DFT results

SevenNet-l3i5 (machine-learned potential) run on Ga2Ir in #123 finished: Voigt–Reuss–Hill shear modulus = 26.56 GPa, VRH-averaged elastic modulus E = 74.93 GPa, C11 = 226.7 GPa, C12 = 65.11 GPa, C13 = 104.8 GPa, C33 = 271.2 GPa
r²SCAN run on In2AlSb3 in P3m1 finished: Voigt–Reuss–Hill shear modulus = 25.32 GPa, VRH-averaged elastic modulus E = 64.47 GPa, C11 = 85.37 GPa, C12 = 30.35 GPa, C13 = 25.58 GPa
MACE-MPA-0 (machine-learned potential) run on InBPSb in #160, under 3 GPa pressure finished: Voigt–Reuss–Hill shear modulus = 29.53 GPa, VRH-averaged elastic modulus E = 79.39 GPa, C11 = 134.5 GPa, C12 = 62.95 GPa, C13 = 54.62 GPa, C33 = 151.9 GPa
GGA-PBE run on rock-salt ScN in Fm-3m finished: Voigt–Reuss–Hill shear modulus = 158.1 GPa, VRH-averaged elastic modulus E = 375.7 GPa, C11 = 393.7 GPa, C12 = 104.8 GPa, C44 = 167.8 GPa, ν_VRH = 0.189
PW91 run on wurtzite InP in P63mc finished: Voigt–Reuss–Hill shear modulus = 31.05 GPa, VRH-averaged elastic modulus E = 79.55 GPa, C11 = 105.1 GPa, C12 = 42.93 GPa, C13 = 32.27 GPa; vs observed: InP (F-43m): shear modulus = 33 GPa; InP (zincblende, F-43m): Young's modulus = 93.8 GPa (isotropic polycrystal average)
PET-OMat-S (machine-learned potential) run on InGa2Sb2As in #44 finished: Voigt–Reuss–Hill shear modulus = 26.27 GPa, VRH-averaged elastic modulus E = 66.06 GPa, ν_VRH = 0.258, empirically estimated Vickers hardness = 3.966 GPa, aggregate compressional wave velocity VP = 3.887 km s⁻¹, transverse sound velocity vt of the polycrystalline aggregate = 2.221 km s⁻¹
SevenNet-l3i5 (machine-learned potential) run on GeSnN2 in #166 finished: Voigt–Reuss–Hill shear modulus = 57.52 GPa, VRH-averaged elastic modulus E = 158.3 GPa, C11 = 317.7 GPa, C12 = 155.8 GPa, C13 = 166.5 GPa, C33 = 302.1 GPa
PET-MAD-S 1.6 (machine-learned potential) run on CNb2 in #164 finished: Voigt–Reuss–Hill shear modulus = 58.55 GPa, VRH-averaged elastic modulus E = 160.3 GPa, C11 = 351.4 GPa, C12 = 123.4 GPa, C13 = 136.6 GPa, C33 = 332.7 GPa
GGA-PBEsol run on sphalerite-type CdTe finished: Voigt–Reuss–Hill shear modulus = 14.03 GPa, VRH-averaged elastic modulus E = 37.82 GPa, energy relative to wurtzite = -3.19 meV per atom, ν_VRH = 0.348, aggregate compressional wave velocity VP = 3.214 km s⁻¹; vs observed: shear modulus = 13.9 GPa (polycrystal), Young's modulus = 37 GPa (zincblende), Poisson's ratio = 0.41 (zincblende), longitudinal speed of sound = 3.4 km/s (zincblende, 300 K)
PET-OMat-S (machine-learned potential) run on ZrHf3N4 in #12 finished: Voigt–Reuss–Hill shear modulus = 134.5 GPa, VRH-averaged elastic modulus E = 341.9 GPa, ν_VRH = 0.271, aggregate compressional wave velocity VP = 5.967 km s⁻¹, transverse sound velocity vt of the polycrystalline aggregate = 3.343 km s⁻¹, elastic Debye temperature θD = 486.9 K
Tersoff (force field) run on wurtzite SiGe in P63mc finished: Voigt–Reuss–Hill shear modulus = 56.95 GPa, VRH-averaged elastic modulus E = 140.1 GPa, total energy with respect to the Pmma structure = 1.65 meV per atom, ν_VRH = 0.230, empirically estimated Vickers hardness = 8.599 GPa, aggregate compressional wave velocity VP = 6.425 km s⁻¹
PET-OMat-S (machine-learned potential) run on InScN2 in Cm finished: Voigt–Reuss–Hill shear modulus = 47.20 GPa, VRH-averaged elastic modulus E = 125.9 GPa, ν_VRH = 0.334, aggregate compressional wave velocity VP = 6.095 km s⁻¹, transverse sound velocity vt of the polycrystalline aggregate = 3.043 km s⁻¹, elastic Debye temperature θD = 409.5 K
SevenNet-0 (machine-learned potential) run on In3Al3As2Sb4 in #8 finished: Voigt–Reuss–Hill shear modulus = 15.50 GPa, VRH-averaged elastic modulus E = 41.72 GPa
MACE-MPA-0 (machine-learned potential) run on YAlSi2O7 in #5 finished: Voigt–Reuss–Hill shear modulus = 72.48 GPa, VRH-averaged elastic modulus E = 188.1 GPa, ν_VRH = 0.298, aggregate compressional wave velocity VP = 8.137 km s⁻¹, transverse sound velocity vt of the polycrystalline aggregate = 4.368 km s⁻¹, elastic Debye temperature θD = 647.4 K
SevenNet-l3i5 (machine-learned potential) run on TaNb2CO2 in #8 finished: Voigt–Reuss–Hill shear modulus = 100.1 GPa, VRH-averaged elastic modulus E = 256.8 GPa, ν_VRH = 0.282, aggregate compressional wave velocity VP = 5.657 km s⁻¹, transverse sound velocity vt of the polycrystalline aggregate = 3.115 km s⁻¹, elastic Debye temperature θD = 464.5 K
PET-OMat-S (machine-learned potential) run on MgLi5P in #123 finished: Voigt–Reuss–Hill shear modulus = 11.92 GPa, VRH-averaged elastic modulus E = 30.46 GPa, C11 = 54.91 GPa, C12 = 12.88 GPa, C13 = 15.38 GPa, C33 = 23.80 GPa
GGA-PBEsol run on orthorhombic SrH2 finished: Voigt–Reuss–Hill shear modulus = 26.05 GPa, VRH-averaged elastic modulus E = 64.44 GPa, ν_VRH = 0.237, aggregate compressional wave velocity VP = 4.666 km s⁻¹, transverse sound velocity vt of the polycrystalline aggregate = 2.739 km s⁻¹
Stillinger-Weber (force field) run on Zn2SSe in #156 finished: Voigt–Reuss–Hill shear modulus = 34.33 GPa, VRH-averaged elastic modulus E = 90.61 GPa, C11 = 122.5 GPa, C12 = 61.50 GPa, C13 = 59.74 GPa, C33 = 150.3 GPa
PET-OMat-S+D3(BJ) (machine-learned potential) run on GeSi3C4 in #156, fixed SnSi3C4 cell finished: Voigt–Reuss–Hill shear modulus = 158.8 GPa, VRH-averaged elastic modulus E = 343.7 GPa, C11 = 370.6 GPa, C12 = 42.25 GPa, C13 = 3.89 GPa, C33 = 393.2 GPa
PET-MAD-S 1.6 (machine-learned potential) run on CsHg4As3 in #123 (remark: doubtful: it relaxed to a cell whose proportions differ from the given one's by over 8%) finished: Voigt–Reuss–Hill shear modulus = 9.49 GPa, VRH-averaged elastic modulus E = 25.15 GPa, C11 = 45.49 GPa, C12 = 17.23 GPa, C13 = 17.85 GPa, C33 = 26.25 GPa
MACE-MPA-0 (machine-learned potential) run on rock-salt AlAs in Fm-3m finished: Voigt–Reuss–Hill shear modulus = 38.17 GPa, VRH-averaged elastic modulus E = 99.12 GPa, C11 = 152.7 GPa, C12 = 46.66 GPa, C44 = 30.56 GPa, ν_VRH = 0.298; vs observed: AlAs (F-43m): shear modulus = 44 GPa, Young's modulus = 116 GPa, Poisson's ratio = 0.27
EAM (force field) run on Pt2Ni3Cu5 in #12 finished: Voigt–Reuss–Hill shear modulus = 65.48 GPa, VRH-averaged elastic modulus E = 175.0 GPa, ν_VRH = 0.336, aggregate compressional wave velocity VP = 4.571 km s⁻¹, transverse sound velocity vt of the polycrystalline aggregate = 2.271 km s⁻¹, elastic Debye temperature θD = 335.6 K
SevenNet-l3i5 (machine-learned potential) run on Hf2ZrNbO8 in #38 finished: Voigt–Reuss–Hill shear modulus = 43.76 GPa, VRH-averaged elastic modulus E = 120.8 GPa, ν_VRH = 0.380, aggregate compressional wave velocity VP = 5.268 km s⁻¹, transverse sound velocity vt of the polycrystalline aggregate = 2.320 km s⁻¹, elastic Debye temperature θD = 346.6 K
PET-OMat-S (machine-learned potential) run on FeGa2S4 in #111 (remark: not the ground state) finished: Voigt–Reuss–Hill shear modulus = 26.29 GPa, VRH-averaged elastic modulus E = 66.78 GPa, C11 = 73.20 GPa, C12 = 44.43 GPa, C13 = 34.65 GPa, C33 = 64.71 GPa
MACE-MPA-0 (machine-learned potential) run on TiZrSi2 in Pmc21 finished: Voigt–Reuss–Hill shear modulus = 96.43 GPa, VRH-averaged elastic modulus E = 238.4 GPa
GGA-PBEsol run on YCl3 in Pm-3m finished: Voigt–Reuss–Hill shear modulus = 17.49 GPa, VRH-averaged elastic modulus E = 45.70 GPa, C11 = 105.4 GPa, C12 = 6.30 GPa, C44 = 7.15 GPa
PET-MAD-S 1.6 (machine-learned potential) run on HfSiC2 in P3m1 finished: Voigt–Reuss–Hill shear modulus = 72.88 GPa, VRH-averaged elastic modulus E = 191.3 GPa, C11 = 308.1 GPa, C12 = 89.45 GPa, C13 = 89.13 GPa, C33 = 386.8 GPa
GFN1-xTB (tight binding) run on 4H-SiC in #186 finished: Voigt–Reuss–Hill shear modulus = 135.0 GPa, VRH-averaged elastic modulus E = 331.8 GPa, C11 = 398.6 GPa, C12 = 124.5 GPa, C13 = 83.28 GPa, C33 = 454.8 GPa; vs observed: Young's modulus = 440 GPa (4-layer polytype, ceramic, mixed 4H/6H, powder with 0.22 wt% O, 3.19 g/cm3), C11 = 502 GPa (hexagonal (4H, 6H), single crystal, one value given for both 4H and 6H), C12 = 95 GPa (hexagonal (4H, 6H), single crystal, one value given for both 4H and 6H), C13 = 52 GPa (4H, 300 K), C33 = 565 GPa (hexagonal (4H, 6H), single crystal, one value given for both 4H and 6H); SiC (phase not stated): shear modulus = 192 GPa
MACE-MPA-0 (machine-learned potential) run on WCr3N4 in #187 finished: Voigt–Reuss–Hill shear modulus = 132.6 GPa, VRH-averaged elastic modulus E = 343.6 GPa, C11 = 459.9 GPa, C12 = 190.6 GPa, C13 = 178.0 GPa, C33 = 505.4 GPa
PET-OMAD-S (machine-learned potential) run on NbTiSiGe in #47 finished: Voigt–Reuss–Hill shear modulus = 52.44 GPa, VRH-averaged elastic modulus E = 140.4 GPa, ν_VRH = 0.339, aggregate compressional wave velocity VP = 5.763 km s⁻¹, transverse sound velocity vt of the polycrystalline aggregate = 2.845 km s⁻¹, elastic Debye temperature θD = 381.6 K
MACE-MPA-0 (machine-learned potential) run on Pb3GeSn2 in #8 finished: Voigt–Reuss–Hill shear modulus = 8.30 GPa, VRH-averaged elastic modulus E = 22.85 GPa, ν_VRH = 0.377, aggregate compressional wave velocity VP = 2.448 km s⁻¹, transverse sound velocity vt of the polycrystalline aggregate = 1.087 km s⁻¹, elastic Debye temperature θD = 109.9 K
GFN1-xTB (tight binding) run on Cu5FBr4 in #139 finished: Voigt–Reuss–Hill shear modulus = 7.59 GPa, VRH-averaged elastic modulus E = 21.86 GPa, C11 = 78.26 GPa, C12 = 50.18 GPa, C13 = 47.89 GPa